{"formula": "ordered MoAs₀.₅P₀.₅", "sg": "Pmc2₁", "xc": "DFT (PBE)", "DOS near EF (about ±0.2 eV) [states/eV per atom]": 0.593}
{"formula": "InBP₂", "sg": "R3m", "xc": "DFT (PBE)", "DOS near EF (about ±0.2 eV) [states/eV per atom]": 0.055}
{"formula": "TaMoSe4", "sg": "Cm", "case": "sheet, 1 layer", "xc": "r2SCAN+rVV10", "DOS near EF (about ±0.2 eV) [states/eV per atom]": 0.516}
{"formula": "(010) WGeSi surface", "sg": "Cmcm", "case": "12.1 Å film", "xc": "r2SCAN+rVV10", "DOS near EF (about ±0.2 eV) [states/eV per atom]": 0.433}